GGA-PBEsol predicts that Ge6N11Y3 (P4bm) ((001)-plane biaxial strain: +0.5%) has an εzz (z normal to the (001) plane) of -0.058 %.